| Crystal | Space group | Functional | Result |
|---|---|---|---|
| TlSiS₃ | P-31m, no. 162 | rVV10 | shear modulus (Hill average) 13.64 GPa; Young's modulus (Hill average) 35.78 GPa; elastic constant C11 83.89 GPa; elastic constant C12 31.59 GPa; elastic constant C13 11.17 GPa; elastic constant C33 38.77 GPa |
| SrCa3Li2 | P4mm | PET-MAD-S 1.6 (machine-learned potential) | shear modulus (Hill average) 10.21 GPa; Young's modulus (Hill average) 25.02 GPa; elastic constant C11 27.65 GPa; elastic constant C12 4.70 GPa; elastic constant C13 11.98 GPa; elastic constant C33 24.45 GPa |
| Sr₂F₂ClBr | P4mm, no. 99 | PET-MAD-S 1.6 (machine-learned potential) | shear modulus (Hill average) 23.73 GPa; Young's modulus (Hill average) 60.48 GPa; elastic constant C11 87.72 GPa; elastic constant C12 29.03 GPa; elastic constant C13 34.52 GPa; elastic constant C33 47.28 GPa |
| SnPtS₃Se | Cm, no. 8 | MACE-MPA-0+D3(BJ) (machine-learned potential) | shear modulus (Hill average) 25.47 GPa; Young's modulus (Hill average) 65.67 GPa; Poisson's ratio (Hill average) 0.289 |
| Zn₇Se₆Te | Imm2, no. 44 | Stillinger-Weber (force field) | shear modulus (Hill average) 30.40 GPa; Young's modulus (Hill average) 79.59 GPa; Poisson's ratio (Hill average) 0.309; longitudinal speed of sound in a polycrystal 4.550 km/s; transverse speed of sound in a polycrystal 2.392 km/s; elastic Debye temperature 277.5 K |
| TiInSb | P4/nmm, no. 129 | PET-OMat-S (machine-learned potential) | shear modulus (Hill average) 20.52 GPa; Young's modulus (Hill average) 56.46 GPa; elastic constant C11 94.73 GPa; elastic constant C12 91.35 GPa; elastic constant C13 44.19 GPa; elastic constant C33 134.6 GPa |
| InAl4N4As | R3m | PET-OMat-S (machine-learned potential) | shear modulus (Hill average) 61.66 GPa; Young's modulus (Hill average) 159.3 GPa; elastic constant C11 201.9 GPa; elastic constant C12 75.00 GPa; elastic constant C13 82.92 GPa; elastic constant C33 277.5 GPa |
| BaHfV₂O₈ | P-3m1, no. 164 | BEEF-vdW | shear modulus (Hill average) 29.94 GPa; Young's modulus (Hill average) 77.73 GPa; elastic constant C11 127.5 GPa; elastic constant C12 62.27 GPa; elastic constant C13 33.44 GPa |
| Ta4Pt | Fmmm | PET-OMAD-S (machine-learned potential) | shear modulus (Hill average) 58.97 GPa; Young's modulus (Hill average) 161.4 GPa; Poisson's ratio (Hill average) 0.368; longitudinal speed of sound in a polycrystal 3.977 km/s; transverse speed of sound in a polycrystal 1.815 km/s; elastic Debye temperature 236.7 K |
| BaSr₃Mg₂Sb₂As₂ | Cm, no. 8 | MACE-MPA-0 (machine-learned potential) | shear modulus (Hill average) 18.61 GPa; Young's modulus (Hill average) 47.05 GPa; highest zone-centre vibration of the computed cell 226.2 cm⁻¹; energy of mixing from BaSr3Mg2Sb4 and BaSr3Mg2As4 in the Cm structure -4.450 meV/atom; Poisson's ratio (Hill average) 0.264; longitudinal speed of sound in a polycrystal 3.688 km/s |
| SnSiO₄ | Cmmm, no. 65 | r2SCAN meta-GGA | shear modulus (Hill average) 141.4 GPa; Young's modulus (Hill average) 359.1 GPa; Poisson's ratio (Hill average) 0.270; longitudinal speed of sound in a polycrystal 8.715 km/s; transverse speed of sound in a polycrystal 4.894 km/s |
| BaCdIn₃ | I-4m2, no. 119 | MACE-MPA-0 (machine-learned potential) | shear modulus (Hill average) 13.19 GPa; Young's modulus (Hill average) 34.88 GPa; elastic constant C11 47.92 GPa; elastic constant C12 18.89 GPa; elastic constant C13 27.33 GPa; elastic constant C33 53.96 GPa |
| RbZnSbCl6 | P312 | DFT (PBEsol) | shear modulus (Hill average) 5.74 GPa; Young's modulus (Hill average) 15.41 GPa; elastic constant C11 31.59 GPa; elastic constant C12 19.24 GPa; elastic constant C13 11.43 GPa |
| Ru₂GeAl | P4/mmm, no. 123 | PET-OMat-S (machine-learned potential) | shear modulus (Hill average) 79.02 GPa; Young's modulus (Hill average) 209.7 GPa; elastic constant C11 349.6 GPa; elastic constant C12 132.0 GPa; elastic constant C13 128.3 GPa; elastic constant C33 342.5 GPa |
| NaLiSnF₆ | P312, no. 149 | DFT (PBEsol) | shear modulus (Hill average) 25.50 GPa; Young's modulus (Hill average) 65.17 GPa; elastic constant C11 74.16 GPa; elastic constant C12 29.60 GPa; elastic constant C13 36.98 GPa |
| LaIr₂Al₂ | I4/mmm, no. 139 | MACE-MPA-0 (machine-learned potential) | shear modulus (Hill average) 46.72 GPa; Young's modulus (Hill average) 121.7 GPa; elastic constant C11 176.2 GPa; elastic constant C12 78.64 GPa; elastic constant C13 69.88 GPa; elastic constant C33 140.6 GPa |
| Li₂Ca₂SbBi | P-6m2, no. 187 | SG4 | shear modulus (Hill average) 30.22 GPa; Young's modulus (Hill average) 71.20 GPa; elastic constant C11 88.47 GPa; elastic constant C12 18.11 GPa; elastic constant C13 20.86 GPa; elastic constant C33 47.39 GPa |
| K4SSe | P4/mmm | DFT (PBEsol) | shear modulus (Hill average) 9.40 GPa; Young's modulus (Hill average) 24.25 GPa; elastic constant C11 31.39 GPa; elastic constant C12 14.27 GPa; elastic constant C13 12.00 GPa |
| Ag₂In₂Te₃Se | C2, no. 5 | DFT (PBEsol) | shear modulus (Hill average) 14.38 GPa; Young's modulus (Hill average) 39.10 GPa; highest zone-centre vibration of the computed cell 188.7 cm⁻¹; energy of mixing from AgInTe2 and AgInSe2 in the I-42d structure 5.835 meV/atom; Poisson's ratio (Hill average) 0.360; longitudinal speed of sound in a polycrystal 3.313 km/s |
| SrCa3Pt6Zn2 | R3m | PET-MAD-S 1.6 (machine-learned potential) | shear modulus (Hill average) 53.42 GPa; Young's modulus (Hill average) 137.8 GPa; highest zone-centre vibration of the computed cell 254.2 cm⁻¹; energy of mixing from Ca2Pt3Zn and Sr2Pt3Zn in the R-3m structure 5.429 meV/atom; Poisson's ratio (Hill average) 0.290; longitudinal speed of sound in a polycrystal 4.043 km/s |
| Hg₅S₂Se₃ | R3m, no. 160 | DFT (PBEsol) | shear modulus (Hill average) 14.74 GPa; Young's modulus (Hill average) 40.56 GPa; elastic constant C11 79.41 GPa; elastic constant C12 43.87 GPa; elastic constant C13 39.31 GPa; elastic constant C33 86.26 GPa |
| FeCo₂Mg₄ | I4/mmm, no. 139 | MACE-MPA-0 (machine-learned potential) | shear modulus (Hill average) 30.07 GPa; Young's modulus (Hill average) 78.37 GPa; elastic constant C11 81.77 GPa; elastic constant C12 55.37 GPa; elastic constant C13 58.35 GPa; elastic constant C33 92.30 GPa |
| BiSb₃Si₂O₁₀ | P1, no. 1 | MACE-MPA-0+D3(BJ) (machine-learned potential) | shear modulus (Hill average) 41.91 GPa; Young's modulus (Hill average) 105.0 GPa; highest zone-centre vibration of the computed cell 1007 cm⁻¹; energy of mixing from Bi2SiO5 and Sb2SiO5 in the Cmc21 structure -1.113 meV/atom; Poisson's ratio (Hill average) 0.253; longitudinal speed of sound in a polycrystal 4.622 km/s |
| NbWGe | P-62m | PET-OMAD-S (machine-learned potential) | shear modulus (Hill average) 98.60 GPa; Young's modulus (Hill average) 257.0 GPa; elastic constant C11 358.7 GPa; elastic constant C12 162.9 GPa; elastic constant C13 157.8 GPa; elastic constant C33 293.6 GPa |
| Au7Zn | Fm-3m | PET-OMAD-S (machine-learned potential) | shear modulus (Hill average) 20.78 GPa; Young's modulus (Hill average) 59.71 GPa; elastic constant C11 175.8 GPa; elastic constant C12 147.8 GPa; elastic constant C44 27.08 GPa; Poisson's ratio (Hill average) 0.437 |
| Mo2NbSb | P42/mmc | PET-MAD-S 1.6 (machine-learned potential) | shear modulus (Hill average) 105.0 GPa; Young's modulus (Hill average) 266.3 GPa; elastic constant C11 380.2 GPa; elastic constant C12 98.08 GPa; elastic constant C13 106.0 GPa; elastic constant C33 340.8 GPa |
| KGaGeSe4 | I-4 | DFT (PBEsol) | shear modulus (Hill average) 10.10 GPa; Young's modulus (Hill average) 25.58 GPa; elastic constant C11 38.18 GPa; elastic constant C12 9.51 GPa; elastic constant C13 12.01 GPa; elastic constant C33 23.52 GPa |
| NaSr₂CsCl₆ | R3, no. 146 | DFT (PBEsol) | shear modulus (Hill average) 7.18 GPa; Young's modulus (Hill average) 19.30 GPa; elastic constant C11 29.98 GPa; elastic constant C12 16.32 GPa; elastic constant C13 16.68 GPa |
| Ga₄AsP₃ | Cm, no. 8 | r2SCAN meta-GGA | shear modulus (Hill average) 54.54 GPa; Young's modulus (Hill average) 134.4 GPa; highest zone-centre vibration of the computed cell 364.7 cm⁻¹; energy of mixing from GaAs and GaP in the P63mc structure 6.815 meV/atom; Poisson's ratio (Hill average) 0.232; Vickers hardness (empirical estimate) 8.235 GPa |
| NbMoN | Pmn2₁, no. 31 | PET-OMAD-S (machine-learned potential) | shear modulus (Hill average) 111.0 GPa; Young's modulus (Hill average) 291.6 GPa; Poisson's ratio (Hill average) 0.313; longitudinal speed of sound in a polycrystal 6.730 km/s; transverse speed of sound in a polycrystal 3.511 km/s; elastic Debye temperature 504.4 K |
| BaPt₃Si₂ | P6/mmm, no. 191 | PET-OMat-S (machine-learned potential) | shear modulus (Hill average) 28.57 GPa; Young's modulus (Hill average) 79.39 GPa; elastic constant C11 141.5 GPa; elastic constant C12 87.50 GPa; elastic constant C13 121.1 GPa; elastic constant C33 184.1 GPa |
| CaAgCu₄ | F-43m, no. 216 | PET-MAD-S 1.6 (machine-learned potential) | shear modulus (Hill average) 37.85 GPa; Young's modulus (Hill average) 97.98 GPa; elastic constant C11 124.5 GPa; elastic constant C12 56.93 GPa; elastic constant C44 40.82 GPa; Poisson's ratio (Hill average) 0.294 |